GGA-PBEsol predicts that BeCd5S6 [P3m1] has a m<sub>h</sub>* (harmonic average over directions) of 0.399 m_0.